{"formula": "TaB2", "sg": "P6/mmm", "case": "one F atom captured by the B monovacancy, F next to 1 B", "xc": "DFT-r2SCAN", "remark": "the real crystal is probably full of vacancies, unlike this ideal one", "lowest of the three local vibrational mode energies of F (host atoms fixed) [meV]": 44, "energy quantum of the second-highest of the three localised fluorine vibrations with the host held fixed [meV]": 55, "highest of the three localised-mode energies of fluorine (frozen host) [meV]": 62}